{"formula": "SnBr2", "sg": "C2/m", "case": "+0.75% uniaxial strain along [100]", "xc": "r2SCAN+rVV10", "lattice parameter a [Å]": 13.25, "lattice constant b [Å]": 4.256, "c [Å]": 9.984, "ρ [g/cm^3]": 4.931, "average nearest-neighbor distance [Å]": 2.887, "shortest Sn–X distance (X in the first shell) [Å]": 2.798, "observed": "unstrained SnBr2 (Pnma): density = 4.923 g/cm³"}